Computed values

We ran PET-OMat-S+D3(BJ) (machine-learned potential) on Bi3SbTe6 in R3m (-0.5% biaxial strain in the (001) plane) and found that its strain energy is 0.257 meV/atom and its ⟨σ_∥⟩ (tension positive) is -0.239 GPa.

When zinc-blende ZnSe in F-43m (+2% biaxial strain in the (111) plane, other dimensions held) is calculated with PBEsol+D3(BJ), the strain energy is 9.439 meV/atom and the ⟨σ_∥⟩ (tension positive) is 3.212 GPa.

When Cd4SSeTe2 in Pm (-1.2% biaxial strain in the (001) plane) is calculated with GGA-PBEsol, the strain energy is 2.043 meV/atom and the ⟨σ_∥⟩ (tension positive) is -0.788 GPa.

When NiAuSn8 in C222 (-1.5% uniaxial strain along [010]) is calculated with GGA-PBEsol (remark: doubtful), the strain energy is 1.580 meV/atom.

We ran PET-MAD-S 1.6+D3(BJ) (machine-learned potential) on CsCl-type RbI in Pm-3m (-1% biaxial strain in the (001) plane) and found that its strain energy is 1.060 meV/atom and its ⟨σ_∥⟩ (tension positive) is -0.402 GPa.

We ran r²SCAN on K2SeBr6 in Fm-3m (+2% uniaxial strain along [111], other dimensions held) and found that its strain energy is 0.921 meV/atom and its uniaxial stress σ (positive in tension) is 0.511 GPa.

When tetragonal Nb2Ti3ZrN6 in #123 (+4.5% uniaxial strain along [100]) is calculated with PET-MAD-S 1.6 (machine-learned potential), the strain energy is 16.87 meV/atom and the uniaxial stress σ (positive in tension) is 11.46 GPa.

When rock-salt calcium sulfide in #225 (-1% uniaxial strain along [001]) is calculated with WC (remark: doubtful: it includes the strain energy of another functional's geometry), the strain energy is -0.576 meV/atom.